Simulation summary

compound	symmetry	functional	optical dielectric constant	optical refractive index	birefringence magnitude	normal-incidence reflectance below the band gap	electronic contribution to the polarizability [Å³ per formula unit]	experiment
orthorhombic NaSi2O4(OH)·H2O	Fdd2	HSE06	2.24	1.50	0.027	0.040	9.01	refractive index = 1.507 (grumantite, at 589 nm, middle principal value)
hexagonal InBa3Cl3F6	P6_3/m	HSE06	2.64	1.63	0.039	0.057	22.4	-